We ran r²SCAN on Zn at the fcc Ir Σ5 (310)[001] symmetric tilt GB (one impurity atom per 0.94 nm²) (remark: not checked against measurements) and found that its E_seg^FS (substitutional site in bulk Ir → as-cleaved surface site, negative = bound) is -0.73 eV.
When P at the Ir(111)/TiN(001) coincidence interface (1 solute per 1.02 nm², 16:11 surface unit cell match, twist angle 4.3°, TiN strain 3.6% and 0.3%) is calculated with r²SCAN (remark: not checked against measurements; an idealized interface, with no sites tried inside the TiN), the free-surface segregation energy of a solute from a substitutional site in bulk Ir to the Ir fracture surface (negative if bound) is -3.59 eV.